Calculated properties

formula  symmetry  system  functional  remark  result  expt.
(001)-oriented SrMg2O3 surface  Immm, no. 71  outermost layer SrO, subsurface Mg, from the bulk band edges  HSE06  -  E_vac − E_CBM -0.26 eV  -
ordered Cd0.2Zn0.8Te0.8S0.2  Imm2, no. 44  neutral vacancy on the zinc sublattice (V_Zn), 4d site (0, 0.2, 0.05), under Zn-rich conditions  r2SCAN+rVV10  -  defect formation energy without geometry optimisation 2.95 eV; change in total magnetic moment 0.0 Bohr magnetons  -
Ca2Pt3O8  R-3m, no. 166  platinum-on-calcium antisite (Pt_Ca), host decomposition products as atomic reservoirs  r2SCAN with HSE06 band edges  further charges may be stable  E_f(q = +1, E_F = E_VBM) 2.03 eV; E_f(q = 0, E_F = E_VBM) 1.91 eV; E_f(q = -1, E_F = E_VBM) 4.94 eV  -
(100)-oriented InF surface  P4/nmm, no. 129  outermost layer half a layer of InF, subsurface InF  r2SCAN+rVV10  -  outward shift δz of outer F atoms with respect to mid-slab -0.01 Å; outward shift δz of outer In atoms with respect to mid-slab 0.10 Å  -
(010)-oriented Ca2Ta2O7 surface  C2/m, no. 12  outermost layer Ca, subsurface 2 O, from the bulk band edges  HSE06  -  E_vac − E_CBM 0.73 eV  -
argutite (GeO2)  -  vacancy–silicon defect pair (V_Ge–Si_Ge)  r2SCAN  the host may rearrange around Si_Ge–v_Ge(0); Si_Ge–v_Ge can rearrange into a lower defect  metastable (-1/0) charge transition level above the VBM 0.50 eV  -
HfPdSb  Pnma, no. 62  single copper impurity atom  r2SCAN  it replaces Sb; with a chemical potential of -0.64 eV for the replaced atom  solution enthalpy referenced to the pure solute element -0.26 eV  -
MgFe2O4  Fd-3m, no. 227  -  r2SCAN+U  -  energy above the convex hull 44 meV/atom; density 4.38 g/cm3  density = 4.52 g/cm³ (cubic)
SrSnO3  Cmcm, no. 63  interstitial hydrogen (H_i)  HSE06  -  (0/+1) charge transition level above the VBM 4.09 eV; (0/+1) charge transition level below the CBM 0.03 eV  -
ordered Mg0.75Hg0.25S  Pmn21, no. 31  aluminum replacing magnesium (Al_Mg), Wyckoff position 2a (0, 0.17, 0)  r2SCAN with HSE06 band edges  further charges may be stable  unpaired electron count at charge +1 0.00; unpaired electron count at charge 0 1  -
ordered Mg0.75Cd0.25Te  P-43m, no. 215  vacancy on the cadmium sublattice (V_Cd)  r2SCAN+rVV10 with HSE06 band edges  -  unpaired electron count at charge -1 1; unpaired electron count at charge -2 0.00  -
(001)-oriented AgSb2F12 surface  P-1, no. 2  outermost layer F, subsurface F and SbF  r2SCAN+rVV10  The electron affinity lies outside the usual range, so it may be wrong  atom-projected moment m of the Ag atoms closest to the surface 0.62 Bohr magnetons  -
Ag2Cr2TiSe6  P-31m, no. 162  neutral vacancy on the selenium sublattice (V_Se), Se-rich growth conditions  r2SCAN  -  E_form 2.36 eV  -
hexagonal GaN  -  indium–calcium defect pair (In_Ga–Ca_Ga)  r2SCAN  -  minimum energy found with respect to the nearest pair for charge -1 and defect–defect distance 4.5 Å -0.07 eV  -
(101)-oriented C8HN4O2Rb surface  P21/c, no. 14  outermost layer OH (out of C3OH), subsurface CN (out of CN2), half a layer of Rb2C8O2N2, N (out of CN2), 3 C (out of C3OH) and N  r2SCAN+rVV10  -  outward shift δz of outer O atoms with respect to mid-slab 0.02 Å; outward shift δz of outer H atoms with respect to mid-slab -0.07 Å  -
BeCdSi2P4  I-4  P vacancy  r2SCAN with HSE06 band edges  -  zero-phonon transition energy for hole capture by the q = -1 defect 1.28 eV; Franck–Condon shift for hole capture at charge -1 0.14 eV; mean phonon energy ħω for hole capture at q = -1 38 meV; lower bound on the Huang–Rhys factor S for hole capture in charge state -1 3.8; classical barrier ΔE_b for non-radiative hole capture in the -1 charge state 2.27 eV; E_em (radiative h⁺ capture, initial charge -1) 1.13 eV  -